{"formula": "Si(100)-(2×1), with one H on each dimer atom", "case": "band of the C-N stretch of N bonded to C and Mo (mixed with the Mo-N stretch of N bonded to C and Mo; the 3rd highest in wavenumber of 3 such; 2 modes per cell) at the reacting site after the step Si-H* + Mo(NtBu)2(NMe2)2 → Si-Mo(NtBu)2(NMe2)* + HNMe2, 1.2 nm² cell", "xc": "DFT (PBEsol)", "remark": "not checked against measurements; the product may have lower forms; rough, from few k-points", "infrared intensity (per cell, summed over both in-plane directions) [km/mol]": 120}
{"formula": "beta-gallium sesquioxide", "sg": "No. 12", "case": "In-S pair (InGa–SO), charge +1, spin 1/2, on the O site with 3 Ga at a mean 1.91 Å and the Ga site with 6 O at a mean 2.00 Å, about C1 symmetry, nucleus: O with 3 Ga at 1.88 to 2.06 Å and 1 In at 2.18 Å, 3.05 Å from the atom with the most spin", "xc": "HSE06 hybrid DFT", "remark": "this charge is never the stable one", "isotropic ¹⁷O hyperfine coupling a [MHz]": -11.5, "axial ¹⁷O hyperfine coupling b (A∥ = a + 2b) [MHz]": -4.34, "quadrupole coupling eQVzz/h of ¹⁷O [MHz]": -2.15, "field-gradient asymmetry η": 0.30, "net spin on the atom (in its Voronoi cell) [electrons]": 0.025, "net s spin on the atom (in its PAW sphere) [electrons]": 0.001}
{"formula": "monoclinic hafnium(IV) oxide", "case": "S-Cu pair (S_O–Cu_i), charge +1, on the O site with 3 Hf at 2.04 to 2.14 Å, atom: Cu with 4 O at 1.99 to 2.56 Å, 1 S at 2.20 Å and 3 Hf at 2.60 to 2.78 Å, part of the defect", "xc": "PBEsol ΔSCF on r2SCAN geometries", "remark": "such values missed their lab check, which had only other elements", "core-level Cu 2p binding-energy shift (relative to Cu on Hf's site at charge -3) [eV]": 3.17}
{"formula": "AlP (F-43m) at a substitutional Si doping level of 3.8×10²⁰ cm⁻³ (P-site dopant fraction x = 1.56%)", "case": "periodic array of neutral dopants, at the undoped r2SCAN lattice, site symmetry -43m, no spin-orbit coupling", "xc": "TASK on r2SCAN geometries", "remark": "not checked against measurements; another form is close in energy, and other methods may prefer it; its carriers are neither clearly free nor bound; the valence band edge is ill-defined", "computed mean energy of the majority-spin impurity band in the gap (above the valence band edge) [eV]": 0.10, "computed bottom of the majority-spin impurity band in the gap (above the valence band edge) [eV]": -0.03, "computed top of the majority-spin impurity band in the gap (above the valence band edge) [eV]": 0.19, "filling of the majority-spin impurity band in the gap [%]": 100, "share on Si of the majority-spin impurity band in the gap [%]": 17, "share on Si's neighbors of the majority-spin impurity band in the gap [%]": 11}
{"formula": "ring-opening step cyclo[CCHCHCHCHCH]* -> CHCHCHCHCCH* on the W(110) surface", "xc": "RPBE//rev-vdW-DF2", "remark": "not checked against measurements", "reaction energy (each species adsorbed separately) [eV]": -1.30}
{"formula": "alpha-quartz silicon(IV) oxide", "sg": "No. 154", "case": "C-F pair (CSi–FO), net spin 0 μB at charge +1 and 1 μB at charge 0, in a metastable form at charge +1", "xc": "HISS", "remark": "it has rearranged away from the named sites; such values missed their lab check", "relaxation energy (charge +1, from the geometry of charge 0) [eV]": 2.69, "Huang Rhys factor (charge +1, from the geometry of charge 0)": 42, "effective phonon energy (charge +1, along the +1/0 configuration coordinate) [meV]": 60, "relaxation energy (charge 0, from the geometry of charge +1) [eV]": 2.08, "Huang Rhys factor (charge 0, from the geometry of charge +1)": 29, "effective phonon energy (charge 0, along the +1/0 configuration coordinate) [meV]": 67}
{"formula": "I adatom on Co/Si-terminated CoSi(100) with 20.5 Co per nm² preadsorbed", "case": "1.17 nm² cell", "xc": "r2SCAN+rVV10//rev-vdW-DF2", "remark": "the same calculation in rev-vdW-DF2 missed its lab check on clean surfaces; the energy of spin polarization is rev-vdW-DF2's; the slab's lower magnetic state isn't used", "adsorption energy (negative if bound) [eV]": -3.59}
{"formula": "SiClI3(ads) → SiI3(ads) + Cl(ads) on hexagonal MoSi2(10-11) (Si termination)", "xc": "harmonic transition-state theory on RPBE//rev-vdW-DF2", "remark": "the surface itself rearranges; an adsorbate has partly split", "log10 of the backward rate constant in s⁻¹ (300 °C, per site at unit coverages)": -1.2}
{"formula": "fluorinated wurtzite ZnO(10-10) with 11.9 F/nm²", "case": "ligand transfer F* + ZrCl4 → Cl* + ZrFCl3, which hands Cl to a top Zn atom (originally bonded to 4 F and 1 O), 1.34 nm² cell", "xc": "r2SCAN+rVV10", "remark": "not checked against measurements; the surface is metastable, as it has a lower form", "energy of the most strongly bound state found (relative to the separated reactants) [eV]": -2.87, "reaction energy (from the most strongly bound state found to the separated products) [eV]": 2.10}
{"formula": "Ge(110) with a full top-site H termination (one H per top Ge atom) after adsorbing 1.5 HCl per nm²", "case": "removal of one surface atom as GeH3(g), 1.36 nm² cell", "xc": "RPBE//r2SCAN+rVV10", "remark": "not checked against measurements; a rebuilt layer, which a real surface needn't reach; an upper bound", "removal energy (at the easiest site found, with any ligands taken from the surface) [eV]": 2.18}
{"formula": "boron nitride (BN)", "sg": "No. 216", "case": "Ca substitutional on B (CaB)", "xc": "r2SCAN with HSE06 band edges + a polaron self-interaction correction", "remark": "may be too deep; the host's gap may be too narrow; not converged with the cell's size; this method missed its lab check", "transition level above valence band (0/-1) [eV]": 1.94, "transition level below conduction band (0/-1) [eV]": 3.85}
{"formula": "ordered Hf0.5Zr0.5O2", "sg": "No. 7", "case": "F-Mg pair (FO–MgHf), polar orthorhombic phase, Hf and Zr in alternate (001) planes, charge 0, spin 1/2, on the O site with 1 Hf and 2 Zr at a mean 2.11 Å, about C1 symmetry, nucleus: O with 1 Mg at 2.10 Å, 1 Hf at 2.26 Å and 1 Zr at 2.27 Å, with the most spin", "xc": "HSE06 hybrid DFT", "remark": "this charge is never the stable one", "isotropic ¹⁷O hyperfine coupling a [MHz]": -46.6, "axial ¹⁷O hyperfine coupling b (A∥ = a + 2b) [MHz]": -126, "quadrupole coupling eQVzz/h of ¹⁷O [MHz]": -14.5, "field-gradient asymmetry η": 0.04, "net spin on the atom (in its Voronoi cell) [electrons]": 0.848, "net s spin on the atom (in its PAW sphere) [electrons]": 0.012}
{"formula": "bulk solid LaCl3", "sg": "P63/m", "case": "etch reaction LaCl3(s) + 2 SMe2(g) → LaCl3(SMe2)2(g)", "xc": "ωB97M-V//r2SCAN+rVV10", "remark": "only r2SCAN+rVV10 has a lab check's verdict", "overall reaction energy per atom removed [eV]": 1.77}
{"formula": "single germanium adatom on bare TiN(111) ending in Ti", "xc": "rev-vdW-DF2", "remark": "the same calculation in r2SCAN+rVV10 missed its lab check on barriers; the program warned about an electronic state", "hopping diffusion barrier in the easiest direction [eV]": 0.246}
{"formula": "m-zirconium(IV) oxide", "case": "C substitutional on O (CO), on the O site with 4 Zr neighbours at a mean 2.21 Å, net spin 1 μB at charge -1 and 0 μB at charge -2", "xc": "r2SCAN meta-GGA", "remark": "one charge is never the lowest (negative U); this method missed its lab check", "transition level above valence band (-1/-2) [eV]": 2.10, "transition level below conduction band (-1/-2) [eV]": 2.05}
{"formula": "a single Ag adatom on Cu(111) under 1.5% of biaxial compression", "xc": "r2SCAN+rVV10", "distance to the nearest Cu atom (at its lowest site) [Å]": 2.54, "height above the clean surface's outermost atom (at its lowest site) [Å]": 2.06, "Bader charge (at its lowest site) [e]": 0.04, "magnitude of its Hirshfeld spin moment (at its lowest site) [μB]": 0.00, "energy in the hcp hollow less that in the fcc hollow [eV]": 0.007}
{"formula": "Mo_i in amorphous Ta3N5", "case": "charge +2, mean over cells' lowest sites", "xc": "r2SCAN meta-GGA", "remark": "a learned potential made the glass", "Bader charge of Mo [e]": 1.70, "net spin moment [μB]": 0.0}
{"formula": "initially bare tetragonal SrTiO3(001), TiO2-ended, after replacing 2.5 O per nm² by 2 F each", "case": "reaction O(surface) + 2 HF(g) → 2 F(surface) + H2O(g), 1.21 nm² cell", "xc": "HSE06//r2SCAN+rVV10", "remark": "not checked against measurements", "mean reaction energy (from zero up to this coverage) [eV]": -2.38, "mean reaction energy (from 0.8 per nm² up to this coverage) [eV]": -2.33}
{"formula": "C(100)-(2×1):H diamond, singly H-terminated dimer atoms", "case": "etch step (*C)2(*CH)CH + O(g) → (*C)2(*CH)C• + OH(g) (O• taking H), 1.01 nm² cell", "xc": "rev-vdW-DF2//r2SCAN+rVV10", "remark": "r2SCAN+rVV10 missed its lab check on barriers; a spin crossing wasn't calculated; no saddle was found; other bonds change too; semilocal DFT tends to lower or remove radicals' barriers", "overall barrier (largest rise from any state to a later one, desorption included) [eV]": 1.20}
{"formula": "Ge vacancy with added 3 H near the interface of pseudomorphic Si0.5Ge0.5 on Si(001)", "case": "3.5 Å into the Si0.5Ge0.5 from interface 1", "xc": "r2SCAN meta-GGA", "remark": "one site in one model; not checked against measurements", "binding energy (positive if bound) relative to 3 separate atoms of interstitial H 8.1 Å into the Si0.5Ge0.5 (Fermi level at mid-gap of Si0.5Ge0.5) [eV]": 5.56, "binding energy (positive if bound) relative to 3 separate atoms of interstitial H 8.1 Å into the Si0.5Ge0.5 (Fermi level at the CBM of Si0.5Ge0.5) [eV]": 4.72}
{"formula": "aluminium nitride (AlN)", "case": "Zn substitutional on Al (ZnAl), charge +1, spin 1, about Cs symmetry, nucleus: Al with 4 N at 1.87 to 1.91 Å, 1.91 Å from the atom with the most spin, mean of 3 alike", "xc": "DD-PBE0 on HSE06 geometries", "remark": "the isotropic part lacks core polarization", "isotropic ²⁷Al hyperfine coupling a [MHz]": -11.4, "axial ²⁷Al hyperfine coupling b (A∥ = a + 2b) [MHz]": 0.60}
{"formula": "amorphous In-Ga-Zn oxide (In:Ga:Zn = 1:3:6)", "case": "Ga atom (bonded to 4 O at 1.82 to 1.89 Å) (the lower in coupling of 2 such), defect-free, quenched sample 7", "xc": "HSE06 on r2SCAN geometries", "remark": "such values missed their lab check; a learned potential made the glass", "quadrupole coupling C_Q of ⁷¹Ga [MHz]": 13.7}
{"formula": "Al/Ni-terminated NiAl(110) precovered with 3.0 (EtCp) per nm², with CH3 adsorbed", "case": "1.64 nm² cell", "xc": "r2SCAN+rVV10//rev-vdW-DF2", "remark": "the same calculation in rev-vdW-DF2 missed its lab check on clean surfaces", "adsorption energy (negative if bound) [eV]": -1.38}
{"formula": "Ta2O5 with an amorphous structure", "case": "one Ne atom, at one cell's bottleneck, in a ring of 5 Ta and 5 O atoms, centred 1.82 Å from the nearest atom of the undisturbed glass, closest contact Ne to O 2.48 Å, at the transition state", "xc": "r2SCAN+rVV10", "remark": "a learned potential made the glass; the top is approximate, as no saddle converged", "Bader charge of Ne [e]": -0.04, "largest displacement of an atom of the glass [Å]": 0.68, "strain energy of the glass [eV]": 0.20}
{"formula": "the reaction Al(iPr-amd)(C2H5)* → Al(C2H5)* + iPr-amd* on Al-terminated Ni2Al3(10-11)", "case": "iPr-amd: N,N'-diisopropylacetamidinate", "xc": "rev-vdW-DF2", "remark": "this method puts whole depositions too far uphill", "reaction energy (each species adsorbed separately) [eV]": -0.07}
{"formula": "loss of H⁺ from [Fe(C2HO4)(H2O)4]⁺ to give [Fe(C2O4)(H2O)4] in water", "case": "ligand, in any protonation state: oxalate", "xc": "ωB97M-V/SMD//B3LYP-D4 with no outer waters and a literature proton hydration energy", "remark": "this method missed its lab check; the method's mean absolute error on like measurements is 4.1 log units", "pKa at 25 °C": -0.9, "standard Gibbs energy of reaction at 25 °C [kJ/mol]": -5.1}
{"formula": "interstitial H in amorphous In-Sc oxide (In:Sc = 5:1)", "case": "charge -1, as a hydroxyl whose O is bonded to In at 2.20 Å, In at 2.23 Å, In at 2.49 Å, with the next O 1.54 Å from H", "xc": "r2SCAN meta-GGA", "remark": "a learned potential made the glass; this method's wavenumbers just missed their lab check", "harmonic O-H stretch wavenumber [cm-1]": 2599, "O-H bond length [Å]": 1.022, "Bader charge of H [e]": 0.62}
{"formula": "Si4O5N2 with an amorphous structure", "case": "reaction Si-N + H2 → Si-H + H-N of one molecule with one Si-N bond, at one 1.74 Å bond picked as typical, with the attacked Si bonded to 2 O and 2 N, and the leaving N to 3 Si at angles of 115° and 126° to the bond", "xc": "rev-vdW-DF2 on r2SCAN+rVV10 geometries", "remark": "the same calculation in r2SCAN+rVV10 missed its lab check on reaction energies; a learned potential made the glass", "reaction energy (from the free gas and the empty glass, negative if favourable) [eV]": 0.87}
{"formula": "zirconium(III) nitride (ZrN)", "sg": "No. 225", "case": "in shear on (111) along [1-10], other stresses relaxed", "xc": "r2SCAN meta-GGA", "lowest phonon frequency (over a small supercell's wavevectors without the translations, negative if imaginary, at 21% shear strain) [THz]": 1.38}
{"formula": "3C-SiC", "sg": "F-43m", "case": "Au on Si's site, net spin 2 μB at charge -1 and 1 μB at charge -2", "xc": "HISS", "remark": "the spin is unsure; this method missed its lab check", "transition level above valence band (-1/-2) [eV]": 2.48, "transition level below conduction band (-1/-2) [eV]": 0.27}
{"formula": "diffusive transport of fluorine along the Σ5[001](210) symmetric tilt GB in molybdenum (bcc)", "xc": "DFT (PBEsol)", "remark": "the same calculation in r2SCAN missed its lab check", "energy of the substitutional F above the most stable state of F there [eV]": 0.00, "energy of the interstitial F above the most stable state of F there [eV]": 0.06}
{"formula": "zinc-blende InP", "sg": "F-43m", "case": "As on In's site, net spin 1 μB at charge +1 and 0 μB at charge 0", "xc": "DD-r2SCAN + one-dimensional multiphonon theory with HSE06 coupling", "remark": "from an extrapolated curve; such values missed their lab check badly, and real capture can be far faster", "direct multiphonon capture cross-section at 300 K (electron capture at charge +1) [cm²]": 2.1e-15}